Crystal	Space group	Case	Theory	Remark	Result
Sr2NbN3	C2/c	(001) surface, 18.7 Å film	HSE06	-	CBM depth below vacuum 1.75 eV
(100) FeTlSe2 surface	No. 12	t_film = 10.3 Å	LDA	not the ground state; doubtful: it includes the strain energy of another functional's geometry	γ_surf 0.33 J/m2
Ba3Si6N2O12	No. 147	C_N defect, 1/4 substitution	PBEsol	doubtful: two programs disagree under PBEsol	ΔE_sub 4.26 eV
TaTi5C5	No. 2	neutral Ta_Ti defect (site 2 of 3), 33-atom supercell, elemental reference states	PBEsol	doubtful: it relaxed to a cell whose proportions differ from the given one's by over 8%	ΔEf 0.23 eV
Pd6TiSc	No. 123	Co_Pd defect (next to 8 Pd and 4 Ti), 1/24 substitution	BEEF-vdW	doubtful	D(E) averaged from about 0.4 eV below to about 0.4 eV above EF 0.456 states/eV per atom; net spin magnetic moment per cell 2.033 μ_B
AuAg2Sn	P4/mmm	In substituting for Ag, 1 in 16	SevenNet-0 (machine-learned potential)	-	ΔE_sub 0.11 eV
KCrSeTe	R3m	(11-20) surface, 7.9 Å film	PBEsol	-	highest spin magnetic moment among all atomic sites 3.071 μ_B
PtY2Si3	No. 191	Sb_Si defect, 1/12 substitution	AM05	-	D(E) averaged from about 0.4 eV below to about 0.4 eV above EF 0.336 states/eV per atom
Al3ZnCu4	No. 51	In_Al defect (site 1 of 3), 1/12 substitution	HSE03	-	D(E) averaged from about 0.4 eV below to about 0.4 eV above EF 0.186 states/eV per atom
(110) RbCs2AsF6 surface	No. 225	t_film = 13.3 Å	HSE06	-	⟨dNN⟩ 2.317 Å; film thickness measured between the outermost atomic centers 12.95 Å; minimum interatomic distance 1.787 Å
Cs3Na3As2	R-3m	neutral Na vacancy, 32-atom cell	HSE06	-	net spin magnetic moment per cell 1 μ_B; highest spin magnetic moment among all atomic sites 0.337 μ_B
Fe2P2O7	C2/m	(010) surface, 11.9 Å film	optPBE-vdW	-	net magnetic moment μ 0.73 μB per atom
(010) CdMg2Se3 surface	No. 9	t_film = 12.7 Å	LDA	-	CBM depth below vacuum 4.23 eV
Pt2YMg	No. 225	-	SevenNet-l3i5 (machine-learned potential)	without LO-TO splitting	top zone-centre optical mode 221 cm^-1
(010) Ag5Au7 surface	No. 12	t_film = 4.3 Å	r2SCAN	-	⟨dNN⟩ 2.831 Å; film thickness measured between the outermost atomic centers 2.862 Å; minimum interatomic distance 2.814 Å
MgLi3La6Sr2	No. 107	-	PBEsol	-	theoretical electronic band gap 0.00 eV
(100) Pt2La2Ca surface	No. 127	t_film = 7.9 Å	HSE06	doubtful: it includes the strain energy of another functional's geometry	γ_surf 0.73 J/m2
In2Sc3Y2N7	No. 160	Lu_Sc defect (site 3 of 3), 1/9 substitution	HSE06	doubtful: it includes the strain energy of another functional's geometry	ΔE_sub 0.30 eV
Al6Cu2Ni3Co	No. 38	neutral Cu_Ni defect (site 1 of 3), 24-atom supercell, elemental reference states	TM	doubtful: it includes the strain energy of another functional's geometry	ΔEf 0.80 eV
YNiIn2	Cmcm	-	BLYP	-	ΔHf -0.35 eV atom⁻¹
WTi	No. 146	neutral O_i defect, 32-atom supercell	r2SCAN+D3(BJ)-ATM	doubtful: the average over energy may be far from the value at the Fermi level itself, and can even change the other way	D(E) averaged from about 0.4 eV below to about 0.4 eV above EF 0.921 states/eV per atom
Ga8TeSe3S4	Pm	neutral Te-on-Se antisite (site 2 of 3), 32-atom cell, from the pure elements	r2SCAN+D4	-	ΔEf 0.71 eV
Y6Sb5Se	No. 12	-	HSEsol	-	D(E) averaged from about 0.4 eV below to about 0.4 eV above EF 0.185 states/eV per atom
Ru2FeAl	R-3m	Ir substituting for Ru, 1 in 16	LDA	-	D(E) averaged from about 0.4 eV below to about 0.4 eV above EF 0.941 states/eV per atom; net spin magnetic moment per cell 0.046 μ_B; highest spin magnetic moment among all atomic sites 2.583 μ_B
PdBi2	No. 225	-	PBEsol	-	D(E) averaged from about 0.2 eV below to about 0.2 eV above EF 0.367 states/eV per atom; average vF 8.214 10⁵ m/s
(100) V-phase AlSc2Si2 surface	-	t_film = 9.8 Å	HSE06	doubtful	D(E) averaged from about 0.2 eV below to about 0.2 eV above EF 0.489 states/eV per atom
(101) Rb2TeAt6 surface	No. 87	t_film = 20.2 Å	WC	doubtful: it includes the strain energy of another functional's geometry	γ_surf 0.06 J/m2
ZrHf2ScN4	No. 10	neutral V_Sc defect, 32-atom supercell	r2SCAN	-	D(E) averaged from about 0.4 eV below to about 0.4 eV above EF 0.242 states/eV per atom
Mg12In3Bi	P4/mmm	-	HSE12s	doubtful	D(E) averaged from about 0.4 eV below to about 0.4 eV above EF 0.336 states/eV per atom
SnGa3La4	No. 25	Cd_Ga defect (site 1 of 3), 1/12 substitution	optPBE-vdW	doubtful: it includes the strain energy of another functional's geometry	ΔE_sub 0.86 eV
YCo2P2	P-3m1	neutral Co vacancy, 30-atom cell	HISS	-	D(E) averaged from about 0.4 eV below to about 0.4 eV above EF 0.420 states/eV per atom
Al7MgSr2	No. 115	Si_Al defect (site 3 of 5), 1/28 substitution	LDA	doubtful: it includes the strain energy of another functional's geometry	ΔE_sub 0.18 eV